Simulation summary

CCSD(T)//ωB97X-D3(BJ) run on gas-phase dissociative ionization e⁻ + GaMe(NH3) → Ga(NH3) + CH3⁺ + 2 e⁻ (remark: not checked against measurements) finished: thermochemical threshold at 0 K = 12.45 eV
CCSD(T)//ωB97X-D3(BJ) run on dissociative (e,2e) reaction of gas-phase GeH3(OH) leading to neutral GeH2(OH) and the H⁺ ion (remark: not checked against measurements) finished: thermochemical threshold at 0 K = 17.16 eV
ωB97M-V//ωB97X-D3(BJ) run on gas-phase dissociative electron attachment e⁻ + Ir(acac)(chd) → Ir(chd)⁻ + acac, acac: acetylacetonato, chd: 1,3-cyclohexadiene (remark: not checked against measurements) finished: thermochemical threshold at 0 K = 4.54 eV
PBE0-D3(BJ)//ωB97X-D3(BJ) run on the gas-phase ion-pair formation e⁻ + GaMe3(OMe2) → GaMe3⁻ + Me2O⁺ + e⁻ (remark: not checked against measurements) finished: thermochemical threshold at 0 K = 10.19 eV